First-principles data

orthorhombic WP(100) slab, outermost layer P, subsurface W; r2SCAN meta-GGA; scalar surface stress ½ Tr f (positive if tensile): 0.9 N/m
ErAu in Pm-3m, (110) surface, ending in ErAu over ErAu; r2SCAN meta-GGA; scalar surface stress ½ Tr f (positive if tensile): 1.7 N/m
β-TiFeH(001) slab in Pmma, outermost layer half a plane of H, subsurface Ti; r2SCAN meta-GGA; scalar surface stress ½ Tr f (positive if tensile): 1.8 N/m
Cu3Si(101) slab in I4/mmm, outermost layer half a plane of Cu, subsurface Cu, Cu and Si; r2SCAN meta-GGA; scalar surface stress ½ Tr f (positive if tensile): 0.4 N/m